[LDA] Ag₈Al (No. 139) (remark: doubtful: it includes the strain energy of another functional's geometry): formation energy = 0.0 eV atom⁻¹
[SevenNet-0 (machine-learned potential)] CaY₄Rh₅ (No. 123): formation energy = -0.8 eV atom⁻¹
[GAM] Tl₂MnBr₂Cl₄ (No. 139) (remark: doubtful: it includes the strain energy of another functional's geometry): formation energy = -0.9 eV atom⁻¹
[SevenNet-l3i5+D3(BJ) (machine-learned potential)] Bi₂Sb₂STe₅ (No. 8): formation energy = -0.2 eV atom⁻¹
[vdW-DF3-opt1] In6Ga2Bi (C2/m) (remark: doubtful: it includes the strain energy of another functional's geometry): formation energy = 0.0 eV atom⁻¹
[LDA] Mg₆Bi₂N (No. 225): formation energy = -0.5 eV atom⁻¹
[SevenNet-0 (machine-learned potential)] Y₃IrCu₂Al₃ (No. 189): formation energy = -0.6 eV atom⁻¹
[PET-MAD-S 1.6 (machine-learned potential)] Ba₃Au₄In₂ (No. 12): formation energy = -0.7 eV atom⁻¹
[rSCAN] Co₂Ni₃PtSi₆ (No. 6) (remark: doubtful: it includes the strain energy of another functional's geometry): formation energy = -0.4 eV atom⁻¹
[PET-OMAD-S (machine-learned potential)] Hf₂ZrN₄ (No. 63): formation energy = -1.8 eV atom⁻¹
[vdW-DF-cx] Pt₈Te₃Se₅ (No. 8) (remark: doubtful: it includes the strain energy of another functional's geometry): formation energy = -0.2 eV atom⁻¹
[r2SCAN] La₂IrPd (No. 123): formation energy = -0.7 eV atom⁻¹
[RPA@r2SCAN] Sr3PbO4 (Pm-3m): formation energy = -2.6 eV atom⁻¹
[PBEsol] Sr₂Pt₂Pd₂P₃ (No. 119): formation energy = -1.0 eV atom⁻¹
[HSE06] V2WSiGe5 (P1): formation energy = -0.1 eV atom⁻¹
[r2SCAN] Ca3PBr3 (Pm-3m): formation energy = -2.1 eV atom⁻¹